Q: What does r2SCAN+rVV10 give for the reaction BCl* → B* + Cl* (decomposition of an adsorbed fragment; the group's Cl moves to a surface Ge atom that is two bonds from its site) bridging the two atoms of one dimer (Ge and Ge) on otherwise adsorbate-free Ge(001)-(2×1) (2.56 nm² surface cell)?
A: The Cl-Ge distance at the transition state (a bond that the reaction forms) is 2.40 Å, the B-Cl distance at the transition state (a bond that the reaction breaks) is 2.48 Å and the lower bound on the transition state's imaginary frequency is 226 cm-1.